Computed values

Crystal	Symmetry	Theory	Magnetization M [μB/atom]
orthorhombic HfMnRbF₇	Cmcm	r²SCAN+U	0.00
rhombohedral PuRh₃Na₃S₈	R3̄m	r2SCAN meta-GGA	0.00
monoclinic FeSr₂As₂O₆	C2/m	r²SCAN+U	0.36
triclinic C₆H₁₆Cl₆N₄O₄Re	P1̄	r²SCAN+rVV10	0.08
Sr2Rh4SbAs3	P-4m2	r2SCAN meta-GGA	0.07
monoclinic MoCoSr₂O₆	C2/m	r²SCAN+U	0.00
orthorhombic Ba₇Te₅Se	Cmcm	r²SCAN+rVV10	0.08
Ni2HTeO6	P1	r²SCAN+U	0.00
monoclinic Ni₂Co	C2/c	r2SCAN meta-GGA	1.10
Ca2BiIrO6	P21/c	r2SCAN meta-GGA	0.00
LiCe2Cl6	P21/c	r²SCAN+U	0.33
Sc2Fe3Rh	P63/mmc	r2SCAN meta-GGA	1.07
triclinic CuCeRbCl₆	P1̄	r²SCAN+rVV10	0.00
orthorhombic Co₂VYSb₂	Pmn2₁	r2SCAN meta-GGA	0.00
orthorhombic OsSrNa₂O₅	Immm	r2SCAN meta-GGA	0.00
LiVSi2O6	P21/c	r²SCAN+U	0.00